First-principles data

With transition-state theory on CCSD(T)//PBE0-D3(BJ), we obtain for the gas-phase reaction GeH4 + H2S → GeH3(SH) + H2 (remark: not checked against measurements; the barrier from the reactants' complex may be much higher) a lg(k′/s⁻¹) at 200 °C and 100 Pa coreactant partial pressure, pseudo-first-order of -22.0, a lg(k′/s⁻¹) at 300 °C and 100 Pa coreactant partial pressure, pseudo-first-order of -17.4 and a lg(k′/s⁻¹) at 400 °C and 100 Pa coreactant partial pressure, pseudo-first-order of -14.1. Calculations on a rutile TiO2/SiO2 (101) superlattice (2/2 cation-layer sequence, stress-free, sp. gr. P21/c, ideal rutile axis convention) with PBEsol (remark: the same calculation in r2SCAN+rVV10 missed its lab check; undoped rutile TiO2 comes out much too soft) yield a soft-mode frequency (E ∥ a) of 152 cm^-1, an ω_soft (E ∥ b) of 175 cm^-1, a soft-mode wavenumber along c of 281 cm^-1, a proportion of the ionic dielectric response along a arising from the soft phonon of 0.14, a fractional soft-mode contribution to ε_ion along b of 0.14 and a proportion of the ionic dielectric response along c arising from the soft phonon of 0.15. Calculations on Sn_In–F_i in bixbyite diindium trioxide (charge state 0, at the In site with 6 O neighbors at 2.18 Å) with r2SCAN (remark: such values missed their lab check) yield an O 1s binding energy shift relative to defect-free bulk in the initial-state approximation (single atom 0.8 Å from the defect centre) of -0.16 eV, an O 1s binding energy shift relative to defect-free bulk in the initial-state approximation (single atom 2.3 Å from the defect centre) of 0.33 eV, an initial-state O 1s core-level binding-energy shift relative to the perfect crystal (single atom 2.7 Å from the defect center, lower value of the 2 inequivalent sites at that distance) of -0.17 eV, an O 1s BE(defective) − BE(pristine), initial state only, single atom, higher-valued of 2 kinds of site at 2.7 Å from the defect centre of 0.33 eV, an O 1s binding energy shift relative to defect-free bulk in the initial-state approximation (single atom 2.8 Å from the defect centre) of -0.05 eV and an O 1s binding energy shift relative to defect-free bulk in the initial-state approximation (single atom 3.2 Å from the defect centre) of 0.25 eV. With optB88-vdW//rev-vdW-DF2, we obtain for Ta(CH3NCH2)(N(CH3)2) adsorbed on N-terminated ε-TaN(10-11) (remark: the same calculation in rev-vdW-DF2 missed its lab check) an energy of formation from Ta(s), CH4(g), NH3(g) and H2(g) of 0.90 eV. Calculations on Al_Si–O_i in β-trisilicon tetranitride [No. 176] (charge 0, spin 1/2, about C1 symmetry, nucleus: Al with 4 N at 1.80 to 1.99 Å and 1 O at 1.99 Å, part of the defect, 1.99 Å from the atom with the most spin) with r2SCAN on HSE06 geometries (remark: the isotropic part lacks core polarization) yield a ²⁷Al Fermi contact coupling A_iso of -16.7 MHz and an axial part b of the aluminum-27 hyperfine interaction (A∥ = A_iso + 2b) of 0.54 MHz. With transition-state theory with Eckart tunneling on PBE0-D3(BJ)//ωB97X-D3(BJ), we obtain for the gas-phase ligand-exchange reaction MoF6 + Al(CH3)2Cl → MoClF5 + Al(CH3)2F (remark: not checked against measurements) a log10 of the high-pressure-limit rate constant (cm³ molecule⁻¹ s⁻¹) at 100 °C of -16.9, a log10 of the high-pressure-limit rate constant (cm³ molecule⁻¹ s⁻¹) at 200 °C of -16.4, a log10 of the high-pressure-limit rate constant (cm³ molecule⁻¹ s⁻¹) at 300 °C of -16.1 and a log10 of the high-pressure-limit rate constant (cm³ molecule⁻¹ s⁻¹) at 400 °C of -15.8. With ωB97M-V//ωB97X-D3(BJ), we obtain for gaseous RuCl(CO)⁺ (triplet, cation of: carbonylchlororuthenium) a relative electronic energy of the quintet state (triplet = 0) of 0.23 eV. Calculations on the gas-phase dissociative ionization e⁻ + AsMe2(SMe) → AsMe(SMe) + CH3⁺ + 2 e⁻ with B2GP-PLYP-D3(BJ)//ωB97X-D3(BJ) (remark: not checked against measurements) yield a thermochemical onset at 0 K of 12.27 eV. With LDA on r2SCAN+rVV10 geometries, we obtain for a freestanding polar orthorhombic (Pmn2_1) HfO2 (011) slab with 5 cation layers (indexed on a 3.4 × 5.1 × 3.8 Å cell, 1×2 cell, with 1 × (O²⁻ added on the positive face and O²⁻ taken off on the negative face) per 87 Å² cell) (remark: not checked against measurements) a relative energy of the parent bulk polymorph, referenced to bulk monoclinic P21/c of 101.0 meV per cation. Calculations on the exchange equilibrium [WO4]^2- + C6H8O7 <=> [WO2(C6H5O7)(OH)]^2- + H2O in aqueous medium (ligand, in any protonation state: citrate) with PBE0-D3(BJ)/SMD//B3LYP-D4 with no outer waters (remark: not checked against measurements, and ωB97M-V/SMD's mean absolute error on binding constants is 8.1 log units) yield a logarithm of the equilibrium constant (log_10 K) at 25 °C of 18.0. With optB88-vdW//rev-vdW-DF2, we obtain for the reaction step from CoCl2* and SiH3* to CoCl* and SiH3Cl* on the Co(0001) facet (remark: the same calculation in rev-vdW-DF2 missed its lab check; no saddle was found on the path; a reactant or product has no intact minimum) a barrier along the proposed path, relative to the separately adsorbed reactants of 2.23 eV. Calculations on Sb on Ru's site at the top of the slip by 1/3[1-100] on (0001) in elemental ruthenium (Ru) [No. 194] with RPBE on r2SCAN geometries (remark: not checked against measurements; the reference site may not be converged) yield a ΔE_seg (site adjacent to the fault plane, nearest position, negative = segregation favored) of -0.756 eV. With r2SCAN-D4//ωB97X-D3(BJ), we obtain for gaseous InO2 (name: indium dioxide) (remark: not checked against measurements) an ionisation energy (vertical) of 9.86 eV, a vertical electron affinity (VEA) of 3.21 eV, an adiabatic electron affinity of 3.34 eV and a vertical detachment energy of the anion of 3.27 eV. With PBEsol, we obtain for monoclinic (P21/c) Hf0.5Zr0.5O2 with Ce on 6.25% of the cation sites (clamped to the polar phase's (111) plane at 0% biaxial strain, in its own lowest orientation, one quasi-random Hf15Zr15Ce2O64 cell) (remark: not checked against measurements; the monoclinic phase is strongly distorted) a shortest cell edge in the pseudocubic setting of 5.084 Å, an intermediate pseudocubic lattice constant of 5.194 Å and a largest of the three pseudocubic cell lengths of 5.402 Å. Calculations on the reaction [C2H5O]* + MoO2Cl2 → Cl* + [C2H5O]MoO2Cl at a full inhibitor layer of ethanol (bound by EtOH + OH* → C2H5O* + H2O; 4.7 per nm²), less one molecule per cell, on amorphous Ta2O5 with 4.7 OH per 100 Å² of surface (1.27 nm² supercell, gas pressure 10 Pa) with transition-state theory on optB88-vdW//r2SCAN+rVV10 (remark: not checked against measurements; no saddle was found; one patch of a glass that a learned potential made; the products lie above the transition state; the slab has a lower form; with estimated vibrations) yield a log10 of the reactive sticking coefficient at 400 °C of -0.4. Calculations on the gas-phase dissociative electron attachment e⁻ + Ga(O2CH)3 → Ga(O2CH)2 + O2CH⁻ with PBE0-D3(BJ)//ωB97X-D3(BJ) (remark: not checked against measurements) yield a thermochemical onset at 0 K of 1.03 eV. Calculations on Al impurity replacing Hf at the 180° DW on (010) in the polar o-phase (Pca2_1) of Hf0.5Zr0.5O2 (for a defect in the -1 charge state at (0, 0, 0) of the nonpolar parent cell, one per 53 Å² of Pbca-like wall, tetragonal distortion inverted, polar layers in registry, cation layers alternating along c) with PBEsol on r2SCAN+rVV10 geometries (remark: not checked against measurements; uncorrected for its images' field, which can attract the wall) yield a defect–domain-wall binding energy (positive = attractive) of 0.001 eV and an abs(E_domain 1 − E_domain 2) of the defect of 0.018 eV. With transition-state theory on HSE06-D3(BJ)//r2SCAN+rVV10, we obtain for bis(2,4-dimethylpentadienyl)ruthenium adsorbed on amorphous TiO2 with 4.1 OH per 100 Å² of surface (1.46 nm² periodic slab model) (remark: not checked against measurements; one patch of a glass that a learned potential made) an Arrhenius activation energy of molecular desorption at 250 °C of 1.40 eV, a log10 k_des (k_des in s⁻¹) for desorption of the intact molecule at 150 °C of 1.0, a log10 k_des (k_des in s⁻¹) for desorption of the intact molecule at 250 °C of 4.2, a log10 k_des (k_des in s⁻¹) for desorption of the intact molecule at 350 °C of 6.4 and a log10 k_des (k_des in s⁻¹) for desorption of the intact molecule at 450 °C of 7.9. With r2SCAN, we obtain for Ti at the Σ3 (112)[1-10] symmetric tilt grain boundary of bcc Mo (solute at the Mo site with the most free volume, 1 atom per 0.73 nm²) (remark: this method missed its lab check) an energy change on moving the solute from a substitutional site in bulk Mo to the segregation site of 0.13 eV. With PBEsol, we obtain for a 3-atom Au cluster on Si(111), with one CH3 on each top Si atom (lowest form found, unreacted with the surface) (remark: the same calculation in r2SCAN+rVV10 missed its lab check) a formation energy per metal atom (reference: bulk metal) of 2.06 eV and a mean adsorption energy per atom relative to free atoms (positive = exothermic) of 1.68 eV. With scalar-relativistic r2SCAN, we obtain for an isolated neutral Mg–Ta atom pair (spin treatment: unrestricted, state: lowest found) a ⟨S²⟩ at 0.25 Å of 3.75, a ⟨S²⟩ at 0.3 Å of 3.75, a ⟨S²⟩ at 0.35 Å of 3.75, a ⟨S²⟩ at 0.4 Å of 3.75, a ⟨S²⟩ at 0.45 Å of 3.76 and a ⟨S²⟩ at 0.5 Å of 3.76. Calculations on Co on Ni's site at the antiphase boundary on (110) in nickel monoaluminide (NiAl) [No. 221] (fault vector 1/2[1-11], slid laterally off the ideal configuration) with r2SCAN yield a m_Co at the fault-plane nearest site of 1.06 μ_B and a local magnetic moment on Co in the bulk-like region away from the fault of 1.16 μ_B. With LC-ωPBE-D3(BJ)/SMD//B3LYP-D4, we obtain for the aqueous cleavage of the Si-C bond of Si(OSiH3)3-CH3 (a cluster model of a low-k organosilicate) by OH⁻ (3 further explicit waters, etchant at 1 mol/L, associative path) (remark: this method missed its lab check; the change with temperature is unreliable; B3LYP-D4 and ωB97M-V disagree, so the saddle may be misplaced) a decadic logarithm of the Eyring–Polanyi rate per bond in s⁻¹ at 80 °C with etchant at 1 mol dm⁻³ of -10.9. Calculations on an O atom (bonded to 1 In and 2 Ga at 1.83 to 2.17 Å) in amorphous phase of InGaZnO4 (270 K/ps quench) (quenched structure 6, no defects) with r2SCAN with semicore states (remark: such values missed their lab check; a learned potential made the glass) yield a nuclear quadrupole coupling constant C_Q of ¹⁷O of 4.45 MHz. With LAK on r2SCAN geometries, we obtain for a Ga atom (bonded to 4 O; 3.59 Å from the defect) at an O vacancy (charge 0; the missing O was bonded to 3 Ga; nearest metals Ga at 1.4 Å, Ga at 1.5 Å, Ga at 2.3 Å, Ga at 3.2 Å and Ga at 3.6 Å) in non-crystalline Ga2O3 (remark: such values missed their lab check; a learned potential made the glass) a quadrupole interaction constant C_Q of the ⁷¹Ga nucleus of -13.2 MHz. With scalar-relativistic r2SCAN, we obtain for an isolated neutral As–Se atom pair (lowest electronic state found, interaction energy divided by the bare nuclear Coulomb repulsion) (remark: not checked against measurements) a screening function of the repulsive pair potential at 2 Å of -0.000403. With PBE0-D3(BJ)//ωB97X-D3(BJ), we obtain for Br⁻ production by DEA to gas-phase HfCl2Br with HfCl2 as the neutral fragment (remark: not checked against measurements) a thermochemical onset at 0 K of 1.31 eV. With ωB97M-V/SMD//B3LYP-D4 with 12 explicit outer waters, we obtain for aqueous [TeO(OH)2(H2O)] (seesaw, singlet) a total outer-water charge (IAO) of 0.01 e. With r2SCAN on r2SCAN+rVV10 geometries, we obtain for a Ga atom (in C4H10Ga; bonded to 2 C, and to O of the surface) of reacted GaEt3 (split into C4H10Ga (on O) and C2H5 (on Si)) on dried a-SiO2 with strained, exposed Si atoms and 1.4 free OH groups per nm² (0.69 nm⁻² coverage) (remark: one small patch, and a learned potential made the glass; the surface is metastable, as it has a lower form; other products may be lower) a ground-state Bader charge of Ga of 1.41 e, a Ga Bader charge (core-hole state, incl. hole charge) of 1.69 e and a ΔN_Bader of the adsorbate (core-hole state minus ground state, overestimates charge transfer) of 0.19. With r2SCAN+rVV10//rev-vdW-DF2, we obtain for ScCpCl adsorbed on Al/Sc-terminated Al3Sc(111) (remark: the same calculation in rev-vdW-DF2 missed its lab check) an energy of formation from Sc(s), CH4(g), HCl(g) and H2(g) of 1.52 eV. Calculations on an O atom (neighbours Zn at 1.91 Å (which has 4 O), Zn at 2.00 Å (4 O), Zn at 2.03 Å (5 O), In at 2.12 Å (5 O)) in amorphous In-Ga-Zn-O (In:Ga:Zn = 5:1:3) (quenched structure 1, no defects) with LAK ΔSCF on r2SCAN geometries (remark: not checked against measurements; a learned potential made the glass) yield a ΔBE(O 1s) relative to the O mean in the defect-free film of 0.11 eV. Calculations on initially bare Cu(100), after adsorbing 15.8 Br per nm² (1.01 nm² cell) with r2SCAN+rVV10 (remark: a rebuilt layer, which a real surface needn't reach; from a provisional projection) yield an avg. ICOHP (Cu–Cu back bonds, intact), before modification, surface Cu binding 2 added Br of -0.85 eV and a mean ICOHP of the intact Cu–Cu back bonds after modification, for surface Cu bonded to 2 added Br of -0.82 eV.